{"compound": "orthorhombic ammonium dithiocarbamate", "space_group": "Pca2₁, #29", "method": "r²SCAN+rVV10 shifted to the HSE06 gap", "index of refraction along a at a wavelength of 589 nm": 1.83, "index of refraction for b-polarized light (589 nm)": 1.99, "real part of the refractive index for E ∥ c at 589 nm": 2.04}